{"formula": "Ag2 Ni5", "sg": "#139", "xc": "PET-OMat-S (machine-learned potential)", "lowest zone-center optical phonon frequency (negative if imaginary) [1/cm]": 69.09}
{"formula": "Co5Ni3", "sg": "I-4m2", "xc": "EAM (force field)", "lowest zone-center optical phonon frequency (negative if imaginary) [1/cm]": 148.1}
{"formula": "Cu1 Ge1 S3 Y1", "sg": "#11", "xc": "PET-MAD-S 1.6 (machine-learned potential)", "lowest zone-center optical phonon frequency (negative if imaginary) [1/cm]": 63.13}
{"formula": "Al4 As4 S1 Zn1", "sg": "#160", "xc": "SG4", "lowest zone-center optical phonon frequency (negative if imaginary) [1/cm]": 48.34}
{"formula": "Ca1 Mg1 Mn4 O10", "sg": "#38", "xc": "MACE-MPA-0 (machine-learned potential)", "remark": "not the ground state", "lowest zone-center optical phonon frequency (negative if imaginary) [1/cm]": 55.99}
{"formula": "Co4 Cu2 Ni1 Rh1", "sg": "#123", "xc": "MACE-MPA-0 (machine-learned potential)", "lowest zone-center optical phonon frequency (negative if imaginary) [1/cm]": 116.0}
{"formula": "Pb2 Se1 Sn2 Te3", "sg": "#65", "xc": "PET-OMAD-S (machine-learned potential)", "lowest zone-center optical phonon frequency (negative if imaginary) [1/cm]": -54.40}
{"formula": "O10 Sn3 Sr4", "sg": "#139", "xc": "rigid-ion Morse (force field)", "lowest zone-center optical phonon frequency (negative if imaginary) [1/cm]": 58.00}
{"formula": "Cd1 Pt2 Sc1", "sg": "#123", "xc": "DFT-r2SCAN", "lowest zone-center optical phonon frequency (negative if imaginary) [1/cm]": 97.10}
{"formula": "Ca2 Hf1 O4", "sg": "#139", "xc": "DFT-PBEsol", "lowest zone-center optical phonon frequency (negative if imaginary) [1/cm]": -127.0, "relative permittivity εr (electronic contribution, averaged over directions)": 4.173, "n_avg (long-wavelength limit, mean over directions)": 2.043, "birefringence n∥ − n⊥ relative to the optic axis": 0.055}
{"formula": "Sn3Zn2Te5", "sg": "R-3m", "xc": "PET-OMat-S (machine-learned potential)", "lowest zone-center optical phonon frequency (negative if imaginary) [1/cm]": -35.71}
{"formula": "Sr2RuPd3Ga4", "sg": "P-4m2", "xc": "PET-OMat-S (machine-learned potential)", "lowest zone-center optical phonon frequency (negative if imaginary) [1/cm]": 53.47}
{"formula": "Mn2 O3", "sg": "#148", "case": "-2% biaxial strain in the (0001) plane", "xc": "DFT-PBEsol", "lowest zone-center optical phonon frequency (negative if imaginary) [1/cm]": -54.63}
{"formula": "Al1 Ba1 F1 Si1", "sg": "#129", "xc": "PET-MAD-S 1.6 (machine-learned potential)", "lowest zone-center optical phonon frequency (negative if imaginary) [1/cm]": 87.08}
{"formula": "O6 Pb2 Sb1 Ta1", "sg": "#148", "case": "at 6 GPa", "xc": "rev-vdW-DF2", "lowest zone-center optical phonon frequency (negative if imaginary) [1/cm]": -69.60}
{"formula": "Nb2 Ta6 Ti1", "sg": "#164", "xc": "PET-OMat-S (machine-learned potential)", "lowest zone-center optical phonon frequency (negative if imaginary) [1/cm]": 53.92}